Task: estimate the r2SCAN result for Sr4Ag3Zn (space group Pmm2).
Answer: net moment 0.00 μB/atom

Q: What does r2SCAN+rVV10 give for NiSc$_6$Te$_2$ (space group P$\bar{6}$2m)?
A: The net moment is 0.07 μB/atom.

Task: estimate the r2SCAN+rVV10 result for In$_2$BeS$_4$ (space group I$\bar{4}$2m).
Answer: net moment 0.00 μB/atom

Q: What does LDA give for TiOF (space group P4/mmm)?
A: The net moment is 0.00 μB/atom.

Task: estimate the r2SCAN result for Y2TiNi3 (space group R-3m).
Answer: net moment 0.00 μB/atom

Task: estimate the r2SCAN result for NiNbAs (space group Pnma).
Answer: net moment 0.00 μB/atom

Q: What does vdW-DF3-opt2 give for BiHf (space group Cmcm)?
A: The net moment is 0.00 μB/atom.

Q: What does PBEsol give for VN (vanadium nitride) (space group Fm$\bar{3}$m)?
A: The net moment is 0.00 μB/atom.

Q: What does HSE06 give for Na$_2$Sb$_4$O$_{11}$ (space group R$\bar{3}$c)?
A: The net moment is 0.00 μB/atom.

Q: What does r2SCAN give for Sr3Al2Ge4 (space group C2/m)?
A: The net moment is 0.00 μB/atom.

Q: What does r2SCANh give for Ba5Nb4O15 (space group P-3m1)?
A: The net moment is 0.00 μB/atom.

Q: What does r2SCAN give for CrBiO$_4$ (space group I4$_1$/amd)?
A: The net moment is 0.17 μB/atom.

Task: estimate the r2SCAN result for NbTiB$_2$ (space group Amm2).
Answer: net moment 0.00 μB/atom

Task: estimate the r2SCAN result for K$_3$Nb$_3$O$_{12}$B$_2$ (space group P31m).
Answer: net moment 0.00 μB/atom

Q: What does r2SCAN+rVV10 give for CuGeAsS (space group P3m1)?
A: The net moment is 0.00 μB/atom.

Task: estimate the r2SCAN result for Mo$_2$CeSi$_2$C (space group P4/mmm).
Answer: net moment 0.00 μB/atom